First-principles data

According to rev-vdW-DF2, the reaction NH3* + F* → NH2* + HF* on Si/Ti-terminated C54-TiSi2(131) (axes a < b < c) has a transition-state N–H bond length for the bond being broken of 4.78 Å, a forming H-F bond distance at the TS of 0.96 Å, a magnitude of the TS imaginary frequency with the slab atoms held fixed of 215 1/cm, a net charge on the adsorbate at the saddle point (Bader partitioning) of -0.52 e and a zero-point energy correction to the forward activation energy of -0.14 eV.

According to rev-vdW-DF2, the reaction Ti(N(CH3)2)2(NH2)(Cp)* → Ti(HN(CH3)2)(N(CH3)2)Cp(NH)* on N/Ti-terminated TiN(100) (remark: further bonds break past the saddle) has a transition-state N–H bond length for the bond being broken of 1.06 Å, a forming N-H bond distance at the TS of 1.66 Å, a magnitude of the TS imaginary frequency with the slab atoms held fixed of 94 1/cm, a net charge on the adsorbate at the saddle point (Bader partitioning) of -0.49 e and a zero-point energy correction to the forward activation energy of -0.02 eV.